Calculated properties

a-Al2O3 with a surface OH coverage of 7.2 per nm², inhibitor layer of acetic acid (bound by AcOH + OH* → C2H3O2* + H2O), 1.11 nm² cell by optB88-vdW//r2SCAN+rVV10 (remark: r2SCAN+rVV10 missed its lab check on layers' densities and losses; one patch of a glass that a learned potential made; the full layer is unfavourable at 200 °C and 100 Pa; the slab has a lower form) → saturation coverage (until sites run out or further molecules gain over 1.1 eV less than the first) 6.3 molecules per nm²
bare Ru(0001), inhibitor layer of pyridine (bound by pyridine → pyridine*), 1.57 nm² cell by optB88-vdW//r2SCAN+rVV10 (remark: r2SCAN+rVV10 missed its lab check on layers' densities and losses) → saturation coverage (until sites run out or further molecules gain over 1.1 eV less than the first) 2.5 molecules per nm²
bare TiN(100), inhibitor layer of N,N-dimethylaniline (bound by PhNMe2 → C8H10N* + ½ H2), 1.78 nm² cell by optB88-vdW//r2SCAN+rVV10 (remark: r2SCAN+rVV10 missed its lab check on layers' densities and losses; its electronic state is in doubt) → saturation coverage (until sites run out or further molecules gain over 0.5 eV less than the first) 2.2 molecules per nm²
amorphous SiO2 with 4.1 OH per nm², inhibitor layer of tris(dimethylamino)(methyl)silane (bound by SiMe(NMe2)3 + H* → SiC5H15N2* + C2H7N), 1.45 nm² cell by HSE06-D3(BJ)//r2SCAN+rVV10 (remark: r2SCAN+rVV10 missed its lab check on layers' densities and losses; one patch of a glass that a learned potential made; the slab has a lower form) → saturation coverage (until sites run out or further molecules gain over 0.7 eV less than the first) 1.4 molecules per nm²
NH2/NH-terminated amorphous Si3N4 (4.3 NH2/nm², 4.3 NH/nm²), inhibitor layer of iodoethane (bound by EtI + H* → C2H5* + HI), 1.16 nm² cell by r2SCAN+rVV10 (remark: this method missed its lab check on layers' densities and losses; one patch of a glass that a learned potential made; the full layer is unfavourable at 200 °C and 100 Pa; the slab has a lower form; this layer may not form) → saturation coverage (until sites run out or further molecules gain over 0.5 eV less than the first) 5.2 molecules per nm²
amorphous HfO2 with 6.7 OH per nm², inhibitor layer of benzotriazole (bound by benzotriazole + OH* → C6H4N3* + H2O), 1.19 nm² cell by ωB97M-V//r2SCAN+rVV10 (remark: r2SCAN+rVV10 missed its lab check on layers' densities and losses; one patch of a glass that a learned potential made) → saturation coverage (until sites run out or further molecules gain over 0.5 eV less than the first) 4.2 molecules per nm²
clean (110) surface of tungsten, inhibitor layer of acetylacetone (enol) (bound by Hacac → C5H7O2* + ½ H2), 1.48 nm² cell by optB88-vdW//r2SCAN+rVV10 (remark: r2SCAN+rVV10 missed its lab check on layers' densities and losses; this form may be reached only by further steps) → saturation coverage (until sites run out or further molecules gain over 2.0 eV less than the first) 2.7 molecules per nm²
clean (111) surface of copper, inhibitor layer of imidazole (bound by imidazole → C3H3N2* + ½ H2), 1.48 nm² cell by rev-vdW-DF2//r2SCAN+rVV10 (remark: r2SCAN+rVV10 missed its lab check on layers' densities and losses) → saturation coverage (until sites run out or further molecules gain over 0.5 eV less than the first) 6.1 molecules per nm²
bare Mo(110), inhibitor layer of (dimethylamino)dimethyl(octyl)silane (bound by SiMe2(nOct)(NMe2) → SiC12H28N* + ½ H2), 1.54 nm² cell by rev-vdW-DF2//r2SCAN+rVV10 (remark: r2SCAN+rVV10 missed its lab check on layers' densities and losses) → saturation coverage (until sites run out or further molecules gain over 1.7 eV less than the first) 2.6 molecules per nm²
disordered RuO2 layer on Ru(0001), with 3.8 OH per nm² (a model of ruthenium's native oxide), inhibitor layer of aniline (bound by aniline + OH* → C6H6N* + H2O), 1.57 nm² cell by optB88-vdW//r2SCAN+rVV10 (remark: r2SCAN+rVV10 missed its lab check on layers' densities and losses; its electronic state is in doubt; one patch of a glass that a learned potential made; sensitive to the site) → saturation coverage (until sites run out or further molecules gain over 0.6 eV less than the first) 3.8 molecules per nm²